Pd at the Pt position (Pd_Pt) in cubic MgIrPtZn (space group F-43m, cubic) (1 in 8) was studied in BEEF-vdW, where its substitution energy equals 0.15 eV. Within r2SCAN+SOC, Zr at the Pd position (Zr_Pd) in CsCl-type PdAl (1 in 16) (remark: doubtful) is found to have a substitution energy of 2.18 eV. Ti substituting for Ta (site 1 of 2) in Ta2MoAlN2 (space group P21/m) (1 in 8) was studied in MACE-MPA-0 (machine-learned potential), where its substitution energy equals -1.22 eV. Within DFT (PBEsol), Hf at the In position (Hf_In) in tetragonal InBi (space group P4/nmm, tetragonal) (1 in 16) (remark: doubtful: it relaxed to a cell whose proportions differ from the given one's by over 8%) is found to have a substitution energy of 0.53 eV. Within SOGGA, S at the P position (S_P) (site 3 of 4) in rhombohedral InAl6P4As3 (space group R3m, rhombohedral) (1 in 12) (remark: doubtful: it includes the strain energy of another functional's geometry) is found to have a substitution energy of 0.26 eV. Within revTPSS, Ir substituting for In in zinc-blende InP (space group F-43m) (1 in 16) (remark: doubtful: it includes the strain energy of another functional's geometry) is found to have a substitution energy of 1.95 eV. Co substituting for Ni in ScNi4Ga (space group F-43m) (1 in 16) was studied in SevenNet-l3i5 (machine-learned potential), where its substitution energy equals 0.30 eV. P substituting for Zn in ZnMoO4 (space group P2/c) (1 in 4) was studied in r2SCAN meta-GGA, where its substitution energy equals 1.33 eV. Si at the B position (Si_B) in cubic AlB3N4 (space group P-43m, cubic) (1 in 12) was studied in SCAN (remark: doubtful: it includes the strain energy of another functional's geometry), where its substitution energy equals 2.86 eV. P substituting for Se (next to 3 Cu and 1 Hf) in Cu2HfSe2Te (space group P-1) (1 in 8) was studied in DFT (PBEsol), where its substitution energy equals 1.32 eV. Within r2SCAN+rVV10+SOC, C at the S position (C_S) (site 1 of 3) in wurtzite-stannite Cu2HgSiS4 (1 in 16) (remark: doubtful: it includes the strain energy of another functional's geometry) is found to have a substitution energy of 3.77 eV. Within DFT (PBEsol), Ta at the Ti position (Ta_Ti) (next to 1 C) in monoclinic Ti3GaC (space group C2/m, monoclinic) (1 in 18) is found to have a substitution energy of 0.29 eV.